compound	symmetry	functional	theoretical largest gap near E_F [eV]	theoretical electronic gap between occupied and empty levels [eV]	observed
GaInAs2	P3m1	r²SCAN+D3(BJ)	0.258	0.258	Ga0.5In0.5As (alloy, F-43m): band gap = 0.81 eV